Computed values

formula & symmetry & system & theory & remark & isotropic ¹³⁹La hyperfine coupling a [MHz] & axial ¹³⁹La hyperfine coupling b (A∥ = a + 2b) [MHz] \\
\hline
hexagonal La2O3 & P-3m1 & Ni on La's site, charge -2, spin 1/2, about C1 symmetry, nucleus: La with 7 O at 2.37 to 2.75 Å, 4.63 Å from the atom with the most spin & r2SCAN on HSE06 geometries & hardly checked against measurements for such a metal; the isotropic part lacks core polarization & 17.8 & 2.71 \\